{"formula": "chlorinated α-Al₂O₃(0001) surface holding 5.1 bridging OH and 5.1 terminal Cl per nm²", "case": "O atom (in C9H21O3Ti; bonded to C and Ti, and to Al of the surface; one of 2 alike) of the adsorbed product of the step O-H* + Ti(OiPr)4 → O-Ti(OiPr)3* + iPrOH, coverage 0.73 per nm²", "xc": "HSE06 ΔSCF on r2SCAN+rVV10 geometries", "remark": "not checked against measurements; the product may have lower forms", "core-electron binding-energy shift of O 1s relative to O bonded to C and Ti in Ti(OiPr)4 vapour [eV]": 2.46}
{"formula": "amorphous oxide with a metal composition of In:Ga:Zn = 1:3:2", "case": "O atom (neighbours Ga at 1.89 Å (which has 4 O), Zn at 1.93 Å (3 O), Ga at 1.96 Å (5 O); 2.99 Å from the defect) at an O vacancy (charge 0; the missing O was bonded to 2 Ga and 1 Zn; nearest metals Ga at 1.5 Å, Ga at 1.6 Å, Zn at 1.9 Å, Ga at 3.5 Å and Zn at 3.5 Å)", "xc": "LAK ΔSCF on r2SCAN geometries", "remark": "not checked against measurements; a learned potential made the glass", "O 1s core-level binding energy shift relative to the O average in the defect-free film [eV]": -0.15}
{"formula": "amorphous oxide with a metal composition of In:Ga:Zn = 1:2:1", "case": "O atom (bonded to 1 In and 2 Ga at 1.86 to 2.19 Å), defect-free, quenched sample 8", "xc": "r2SCAN with semicore states", "remark": "such values missed their lab check; a learned potential made the glass", "¹⁷O quadrupolar coupling constant C_Q [MHz]": 5.26}
{"formula": "intermediate in the aqueous oxidation of In(OH)₂(H₂O)-PH₂ (a cluster model of InP) by H₂O₂ at the In-P bond", "case": "6 further explicit waters, etchant at 1 mol/L, multistep oxidation; at this point: with the bond whole and a new group other than water on the metal", "xc": "B3LYP-D4/C-PCM", "In–P distance to the leaving group [Å]": 2.536}
{"formula": "the aqueous cleavage of the Si-Si bond of SiH(SiH3)2-SiH3 (a cluster model of silicon) by HF", "case": "6 further explicit waters, etchant at 1 mol/L, direct path with no adduct", "xc": "LC-ωPBE-D3(BJ)/SMD//B3LYP-D4", "remark": "this method missed its lab check", "ΔG of the reactant complex vs. separated reactants (25 °C) [kJ mol⁻¹]": 27.4, "G_rel(TS) referenced to separated reactants, Si-F bond making, Si-Si bond breaking plus H transfer, 25 °C [kJ mol⁻¹]": 133.5, "Gibbs free energy of the product complex relative to the separated reactants at 25 °C [kJ mol⁻¹]": -22.4}
{"formula": "TS1 (aqueous Mo–O cleavage by HF₂⁻, MoO₂(OH)-OMoO₂OH cluster model of MoO₃)", "case": "2 further explicit waters, etchant at 1 mol/L, a path on which the metal first binds the new group; at this point: Mo-F forms", "xc": "B3LYP-D4/C-PCM", "Mo–O distance to the leaving group [Å]": 1.828, "modulus of the imaginary frequency ω_i [cm-1]": 74, "d(Mo–F) of the forming bond [Å]": 2.927, "angle between the forming bond and the leaving-group bond [°]": 77}
{"formula": "AlN", "case": "Nᵢ–Nᵢ complex, charge -1, C1 symmetry, local vibrational mode: the 3rd highest of 3 found about its light atoms", "xc": "r²SCAN", "remark": "the defect has a further local mode, which wasn't calculated", "kinetic energy distribution (KED) fraction for one of the two N atoms in the defect": 0.30, "fraction of the mode's kinetic energy on one N atom 1.44 Å from the defect N atom": 0.28, "squared amplitude of the normalized mass-weighted eigenvector on a N atom close to the defect": 0.20, "fraction of the mode's kinetic energy on the other of the two defect N atoms": 0.10, "fraction of the mode's kinetic energy on one Al atom 1.80 Å from the defect N atom": 0.02, "polar angle θ of the displacement relative to c (one N of the two in the defect) [°]": 89}
{"formula": "interstitial H in amorphous Ga-Zn oxide (Ga:Zn = 1:1)", "case": "162-atom sample no. 7, Fermi level at the conduction band minimum, against ½H2", "xc": "HSE06 (relaxed in HSE06)", "remark": "a learned potential made the glass; not checked against measurements; includes a lasting rearrangement of the glass", "formation energy of a hydroxyl with two nearby trapped electrons at the most stable site in charge state -1 [eV]": 0.34}
{"formula": "ligand redistribution AlH(CH₃)₂(g) + SnCl₄(g) → AlH(CH₃)Cl(g) + Sn(CH₃)Cl₃(g)", "xc": "transition-state theory with Eckart tunneling on ωB97M-V//ωB97X-D3(BJ)", "remark": "not checked against measurements; overstated, as the saddle lies below the reactants", "base-10 logarithm of the limiting high-pressure rate constant k_∞ in cm³ molecule⁻¹ s⁻¹ at 100 °C": -15.1, "base-10 logarithm of the limiting high-pressure rate constant k_∞ in cm³ molecule⁻¹ s⁻¹ at 200 °C": -15.1, "base-10 logarithm of the limiting high-pressure rate constant k_∞ in cm³ molecule⁻¹ s⁻¹ at 300 °C": -15.0, "base-10 logarithm of the limiting high-pressure rate constant k_∞ in cm³ molecule⁻¹ s⁻¹ at 400 °C": -14.9}
{"formula": "NbSi₂", "sg": "P6₂22", "case": "Cu_{Nb} center, rich limits set by the pure elements or spontaneous vacancies, ignoring other compounds", "xc": "RPBE on r2SCAN geometries", "remark": "not checked against measurements", "defect formation energy of dissolved Cu, Nb-rich chemical potentials, bulk Cu reference [eV]": 3.19, "defect formation energy of dissolved Cu, Si-rich chemical potentials, bulk Cu reference [eV]": 1.61}
{"formula": "Al₂O₃/GaN(0001) interface with a nearby nitrogen vacancy", "case": "1.5 Å into the GaN from interface 1, the Ga face, (0001), of GaN against Al2O3", "xc": "TASK", "remark": "one site in one model; a metastable level in HSE06; the defect moves or rebonds away from this site; includes a wider rearrangement of the stack; a lower state of another sort isn't counted; the same calculation in HSE06 missed its lab check", "E_t − E_v (+3/+2), GaN [eV]": 1.40}
{"formula": "H-terminated Si(111) (one H per surface Si atom)", "case": "ordered monolayer of the alkene C9H10 (Si-H* + R-CH=CH2 → Si-CH2CH2R*, R = benzyl), 3.13 molecules per nm², 2 per cell", "xc": "rev-vdW-DF2", "remark": "not checked against measurements", "energy of reaction per attached molecule starting from the unfunctionalised substrate and the gas (negative if downhill) [eV]": -1.80, "reaction energy per unit area relative to the uncoated surface and gas-phase molecules (negative = favorable) [eV/nm²]": -5.6}
{"formula": "clean α-quartz SiO₂(0001) with siloxane-bridge termination", "case": "etch step (*O)2SiF2 + HCl(g) → (*O)SiClF2 + *OH (HCl breaking the Si-O back bond; once the site has reacted with 2 HF), 1.44 nm² cell", "xc": "r2SCAN+rVV10", "remark": "this method missed its lab check on barriers", "barrier height ΔE‡ above the adsorbed pre-reaction complex [eV]": 1.18, "transition-state energy relative to the separated reactants [eV]": 0.95, "reverse barrier [eV]": 0.79, "effective activation energy E_a,eff (greatest rise from any state to any later state) [eV]": 1.18}
{"formula": "wurtzite Al₀.₆₇Sc₀.₃₃N(0001) thin-film capacitor with its top and bottom Pt(111) electrodes shorted together", "case": "8 cation planes thick, ordered alloy with zigzag chains of the rarer cation, fcc Pt strained to fit the film, abrupt single-domain model, with Hf in place of all the outermost cations at its top interface, at the top electrode", "xc": "r2SCAN+rVV10", "remark": "this method missed its lab check; includes any change in the interface's bonding", "electron barrier change ΔΦ_n upon polarization switching (away from the electrode minus toward it) [eV]": 1.52, "effective interfacial screening length [Å]": 0.068}
{"formula": "β-Si3N4(0001) with 6.0 OH and 6.0 NH per nm²", "case": "ordered monolayer of the silanetriol C7H10O3Si (O-H* + R-Si(OH)3 → O-Si(OH)2R* + H2O, R = benzyl), 2 molecules per nm², 1 per cell", "xc": "BEEF-vdW on rev-vdW-DF2 geometries", "remark": "not checked against measurements; the silanes aren't cross-linked; the uncoated surface has a lower, rebuilt form", "energy of reaction per attached molecule starting from the unfunctionalised substrate and the gas (negative if downhill) [eV]": -0.79}
{"formula": "cubic La₂O₃", "sg": "Ia3̄", "case": "C_{La} center, on the 24d site with 6 O neighbours at a mean 2.45 Å", "xc": "HSE06", "remark": "r2SCAN misplaces the host's 4f levels; a lower state may be missing; the host's gap may be too narrow; this method missed its lab check", "(+/-) thermodynamic transition level above the valence band edge [eV]": 3.56, "(+/-) thermodynamic transition level below the conduction band edge [eV]": 1.39}